First-principles data

crystal	space group	case	theory	remark	result
ruthenium aluminide	Pm3̄m	under uniaxial tension along [211], all other stress components relaxed	DFT (r2SCAN)	run without spin, though a magnetic state lies lower at the highest stress; past the first instability in r2SCAN	shortest Ru–Al bond length at peak stress among bonds present in the unstrained crystal 2.52 Å; largest separation of initially neighbouring ruthenium and aluminum atoms at the highest stress reached 3.05 Å; shortest Ru–Ru bond length at peak stress among bonds present in the unstrained crystal 2.98 Å; length of the longest original Ru–Ru bond at the stress maximum 3.34 Å; shortest Al–Al bond length at peak stress among bonds present in the unstrained crystal 2.98 Å; length of the longest original Al–Al bond at the stress maximum 3.34 Å
Ru substituting for Sc at the Σ5 (310)[001] symmetric tilt grain boundary in L12 Al3Sc	-	1.89 solute atoms per nm²	DFT (r2SCAN)	-	shortest ruthenium-aluminum distance 2.41 Å; shortest ruthenium-scandium distance 2.61 Å; increase in normal expansion over the pure, solute-free grain boundary -0.07 Å